{"compound": "pristine Ru(0001)", "system": "reaction Ru(dmbd)(CO)3 → Ru(dmbd)(CO)2* + CO* (Ru(dmbd)(CO)3 = tricarbonyl(2,3-dimethylbutadiene)ruthenium) at a full inhibitor layer of acetic acid (bound by AcOH → C2H3O2* + ½ H2; 7.6 per nm²), less one molecule per cell,, 1.57 nm² cell", "method": "rev-vdW-DF2//r²SCAN+rVV10", "remark": "not checked against measurements; a spectator ligand has slipped on or left its metal; the inhibitors move aside, over an unknown barrier", "reaction energy to the adsorbed products, relative to the separated reactants [eV]": 1.34}
{"compound": "reaction IrO(cod)* → Ir(cod)* + O* on Ir(111)", "system": "cod: 1,5-cyclooctadiene", "method": "rev-vdW-DF2", "remark": "this method puts whole depositions too far uphill", "ΔE of reaction with adsorbates at infinite separation [eV]": -0.28}
{"compound": "formation of CH4* and Al* from Al(CH3)* and H* on Mo(111)", "method": "r²SCAN+rVV10//rev-vdW-DF2", "remark": "this method puts whole depositions too far uphill", "ΔE of reaction with adsorbates at infinite separation [eV]": 0.24}
{"compound": "reaction Rh(cod)(Cp)* + O* → Rh(cyclo[CH2CH2CHCHCH2CHCHCH])(Cp)* + OH* on Rh(211)", "system": "cod: 1,5-cyclooctadiene", "method": "optB88-vdW//rev-vdW-DF2", "remark": "this method puts whole depositions too far uphill", "ΔE of reaction with adsorbates at infinite separation [eV]": -1.34}